C$_9$H$_{11}$N$_3$O$_2$S (#2) | r²SCAN+rVV10 | electron effective mass for density of states calculations 6.3 m_e | effective density of states in the conduction band at 300 K 4e+20 cm^-3 | E$_{CB2}$ − E$_{CB1}$ 0.01 eV | valence-band hole effective mass 3.7 m_e | hole density-of-states effective mass 5.4 m_e | N$_V$ (300 K) 3.2e+20 cm^-3
Y$_6$As$_3$PS$_2$ (#12) | DFT (r2SCAN) | free-carrier plasma energy without interband screening 4.29 eV | minimum unscreened ħω_p over polarizations 4.23 eV | energy of the lowest plasmon mode 1.41 eV | transparency bandwidth above the plasmon resonance 0.27 eV | percentage of solar radiation absorbed by an opaque slab 59 % | T$_{lum}$ (film thickness 10 nm) 61 %